Computed values

ScInN2 (R-3m, rhombohedral), at a pressure of 5 GPa
functional: HSE06
calculated band gap: 3.08 eV

ZnGaNO (Pca21, orthorhombic)
functional: HSE06
calculated band gap: 2.64 eV